Computed values

formula & case & theory & remark & result \\
\hline
Ia-3 In$_{2}$O$_{3}$ with 4.8×10²⁰ Cl atoms/cm³ occupying 1.04% of the O positions & periodic neutral impurities, r2SCAN lattice of the undoped host, spin-orbit coupling neglected & TASK on r2SCAN geometries & not checked against measurements & Fermi level above the conduction band edge 0.757 eV \\
α-Ga$_{2}$O$_{3}$:Ce (R-3c) with Ce_Ga on 3.12% of Ga sites, 1.3×10²¹ cm⁻³ & periodic neutral impurities, r2SCAN lattice of the undoped host, spin-orbit coupling neglected & LAK on r2SCAN geometries & not checked against measurements; dopant states pin the Fermi level, so the carrier count is an estimate & Fermi level above the conduction band edge (undoped host with as many electrons in rigid bands) 0.268 eV; density of states at the Fermi level (undoped host with as many electrons in rigid bands) 5.4e+20 per eV per cm³ \\
SrTiO$_{3}$ in the cubic Pm-3m structure with 12.5% of the Sr atoms replaced by Y (2.1×10²¹ cm⁻³) & periodic neutral impurities, r2SCAN lattice of the undoped host, spin-orbit coupling neglected & TASK on r2SCAN geometries & not checked against measurements; forms that distort the whole host were lower & Fermi level above the conduction band edge (undoped host with as many electrons in jellium) 0.210 eV \\
Zn2SnO4 (P4122) with W on 25% of the Sn sites (3.1×10²¹ cm⁻³) & periodic array of neutral dopants, at the undoped r2SCAN lattice, no spin-orbit coupling & r²SCAN & not checked against measurements; dopant states pin the Fermi level, so the carrier count is an estimate & Fermi level above the conduction band edge (undoped host with as many electrons in rigid bands) 0.474 eV; density of states at the Fermi level (undoped host with as many electrons in rigid bands) 7.8e+20 per eV per cm³ \\
Re-doped 2H-MoSe$_{2}$ (P63/mmc) with 4.17% of Mo sites substituted (6.7×10²⁰ cm⁻³) & layered bulk, neutral dopants in a periodic supercell, undoped r2SCAN+rVV10 lattice parameters, without SOC & r2SCAN on r2SCAN+rVV10 geometries & not checked against measurements; the sampled k-points may miss some valleys & Fermi level above the conduction band edge (undoped host with as many electrons in jellium) 0.133 eV \\
GaAlAs$_{2}$ in the P-4m2 structure with 1.56% substitution of As by Se (3.4×10²⁰ cm⁻³) & atomically ordered alloy, neutral dopants on a regular lattice, r2SCAN cell of the dopant-free crystal, SOC off & r²SCAN & not checked against measurements & Fermi level above the conduction band edge (undoped host with as many electrons in rigid bands) 0.357 eV; density of states at the Fermi level (undoped host with as many electrons in rigid bands) 3.3e+21 per eV per cm³ \\
BN in the cubic F-43m structure with 6.25% of the N atoms replaced by Se (5.3×10²¹ cm⁻³) & periodic neutral impurities, r2SCAN lattice of the undoped host, spin-orbit coupling neglected & HSE06 on r2SCAN geometries & not checked against measurements & Fermi level above the conduction band edge (undoped host with as many electrons in rigid bands) 1.160 eV; density of states at the Fermi level (undoped host with as many electrons in rigid bands) 7.8e+21 per eV per cm³ \\
Zn$_{2}$SnO$_{4}$ (P$_{4122}$) doped with 1.5×10^21 cm^-3 H on O sites (3.12% substitution) & ordered neutral dopant array, site next to 3 zinc and 1 tin atoms, undoped r2SCAN cell, site symmetry 1, no spin-orbit coupling & TASK on r2SCAN geometries & not checked against measurements & Fermi level above the conduction band edge (undoped host with as many electrons in jellium) 1.301 eV \\
3C-SiC:Se (F-43m, [Se] = 3.0×10²¹ cm⁻³, 6.25% of C sites) & periodic neutral impurities, r2SCAN lattice of the undoped host, spin-orbit coupling neglected & TASK on r2SCAN geometries & not checked against measurements & Fermi level above the conduction band edge (undoped host with as many electrons in jellium) 1.538 eV \\
silicon-doped GaP (F-43m) with a dopant concentration of 3.9×10²⁰ atoms/cm³ (1.56% of the gallium replaced) & periodic neutral impurities, r2SCAN lattice of the undoped host, spin-orbit coupling neglected & r²SCAN & not checked against measurements; the sampled k-points may miss some valleys & Fermi level above the conduction band edge (undoped host with as many electrons in jellium) 0.141 eV \\
anatase TiO2 (I41/amd) with H on 1.56% of the O sites (9.1×10²⁰ cm⁻³) & periodic array of neutral dopants, at the undoped r2SCAN lattice, no spin-orbit coupling & r²SCAN & not checked against measurements & Fermi level above the conduction band edge (undoped host with as many electrons in rigid bands) 0.317 eV; density of states at the Fermi level (undoped host with as many electrons in rigid bands) 5.3e+21 per eV per cm³ \\
Ia-3 In$_{2}$O$_{3}$ with 4.8×10²⁰ Ti atoms/cm³ occupying 1.56% of the In positions & neutral dopant in a periodic supercell, site coordinated by 6 O, undoped r2SCAN lattice parameters, site symmetry 2, without SOC & TASK on r2SCAN geometries & not checked against measurements; another form is close in energy, and other methods may prefer it & Fermi level above the conduction band edge (undoped host with as many electrons in rigid bands) 0.758 eV; density of states at the Fermi level (undoped host with as many electrons in rigid bands) 1.1e+21 per eV per cm³ \\
InAlP2 (P-4m2) with Te on 6.25% of the P sites (1.4×10²¹ cm⁻³) & ordered alloy, periodic array of neutral dopants, at the undoped r2SCAN lattice, no spin-orbit coupling & HSE06 on r2SCAN geometries & not checked against measurements & Fermi level above the conduction band edge (undoped host with as many electrons in rigid bands) 0.415 eV; density of states at the Fermi level (undoped host with as many electrons in rigid bands) 6.9e+21 per eV per cm³ \\
GaP (F-43m) with 6.25% of the P atoms replaced by S (1.5×10²¹ cm⁻³) & periodic neutral impurities, r2SCAN lattice of the undoped host, spin-orbit coupling neglected & TASK on r2SCAN geometries & not checked against measurements; the sampled k-points may miss some valleys & Fermi level above the conduction band edge (undoped host with as many electrons in jellium) 0.330 eV \\
substitutionally Ga-doped MgZnO$_{2}$ (Pmc21, 6.25% of Zn sites, 1.3×10²¹ cm⁻³) & atomically ordered alloy, neutral dopants on a regular lattice, r2SCAN cell of the dopant-free crystal, SOC off & HSE06 on r2SCAN geometries & not checked against measurements & Fermi level above the conduction band edge (undoped host with as many electrons in jellium) 1.144 eV \\
tetragonal SnO$_{2}$ (P42/mnm) doped with 5.7×10²⁰ cm⁻³ As (2.08% of the Sn sites) & periodic neutral impurities, r2SCAN lattice of the undoped host, spin-orbit coupling neglected & TASK on r2SCAN geometries & not checked against measurements & Fermi level above the conduction band edge (undoped host with as many electrons in jellium) 0.829 eV \\
GaAlAs$_{2}$ (P-4m2) containing 1.4×10²¹ Te atoms/cm³ in place of 6.25% of the As atoms & atomically ordered alloy, neutral dopants on a regular lattice, r2SCAN cell of the dopant-free crystal, SOC off & r²SCAN & not checked against measurements; the sampled k-points may miss some valleys & Fermi level above the conduction band edge (undoped host with as many electrons in jellium) 0.548 eV \\
BAs (F-43m) with Sn on 3.12% of the B sites (1.1×10²¹ cm⁻³) & periodic array of neutral dopants, at the undoped r2SCAN lattice, no spin-orbit coupling & LAK on r2SCAN geometries & not checked against measurements & Fermi level above the conduction band edge (undoped host with as many electrons in jellium) 0.292 eV \\
tellurium-doped AlAs (F-43m) with a dopant concentration of 6.8×10²⁰ atoms/cm³ (3.12% of the arsenic replaced) & periodic neutral impurities, r2SCAN lattice of the undoped host, spin-orbit coupling neglected & TASK on r2SCAN geometries & not checked against measurements & Fermi level above the conduction band edge (undoped host with as many electrons in jellium) 0.357 eV \\
Ia-3 In$_{2}$O$_{3}$ with 9.5×10²⁰ Se atoms/cm³ occupying 3.12% of the In positions & neutral dopant in a periodic supercell, site coordinated by 6 O, undoped r2SCAN lattice parameters, site symmetry 1, without SOC & HSE06 on r2SCAN geometries & not checked against measurements; another form is close in energy, and other methods may prefer it & Fermi level above the conduction band edge 1.079 eV \\
InN (P63mc) with S on 1.39% of the N sites (4.5×10²⁰ cm⁻³) & periodic array of neutral dopants, at the undoped r2SCAN lattice, no spin-orbit coupling & r²SCAN & not checked against measurements & Fermi level above the conduction band edge (undoped host with as many electrons in rigid bands) 1.253 eV; density of states at the Fermi level (undoped host with as many electrons in rigid bands) 1.1e+21 per eV per cm³ \\
AlP (F-43m) with Si on 6.25% of the Al sites (1.5×10²¹ cm⁻³) & periodic array of neutral dopants, at the undoped r2SCAN lattice, no spin-orbit coupling & TASK on r2SCAN geometries & not checked against measurements & Fermi level above the conduction band edge (undoped host with as many electrons in jellium) 0.567 eV \\
GaAlAs$_{2}$ in the P-4m2 structure with 3.12% substitution of Ga by Si (3.4×10²⁰ cm⁻³) & atomically ordered alloy, neutral dopants on a regular lattice, r2SCAN cell of the dopant-free crystal, SOC off & TASK on r2SCAN geometries & not checked against measurements; the sampled k-points may miss some valleys & Fermi level above the conduction band edge (undoped host with as many electrons in jellium) 0.367 eV \\
substitutionally In-doped MgZnO$_{2}$ (Pmc21, 12.5% of Mg sites, 2.6×10²¹ cm⁻³) & atomically ordered alloy, neutral dopants on a regular lattice, r2SCAN cell of the dopant-free crystal, SOC off & TASK on r2SCAN geometries & not checked against measurements; the Fermi level is uncertain & Fermi level above the conduction band edge 1.242 eV \\